At the DFT (LDA) level, tetragonal Ni2AgAl3 in No. 123 shows an average DOS within approximately ±0.2 eV of the Fermi level of 0.311 states/eV per atom. According to DFT (PBEsol), the (11-20) surface of FeCo2Ni in R3m (3.7 Å film) has a mean NN distance of 2.319 Å, a vertical distance between the film's topmost and bottommost nuclei of 2.360 Å and a minimum nearest-neighbour distance of 2.223 Å. According to hybrid DFT (HSE06), Cu substituting for Ge in beta-Ge3N4 in P63/m (1 in 18) has an energy of substitution of 5.62 eV. At the hybrid DFT (HSE06) level, a Li dopant on a Pb site (Li_Pb) (site 2 of 3) in monoclinic Pb3TiO5 in No. 4 (site fraction 1/12) (remark: doubtful: the result may have an error that comes from the set-up or the analysis) shows a maximum site-projected spin moment of 0.209 μ_B.